DFT results

Q: What does r2SCAN+rVV10 shifted to the HSE06 gap give for RbKPoSe₄ (#8)?
A: The refractive index at 589 nm for light polarized at 7° to a is 3.22, the refractive index along the b axis at 589 nm is 3.28 and the refractive index at 589 nm for light polarized nearly perpendicular to the ab plane is 3.51.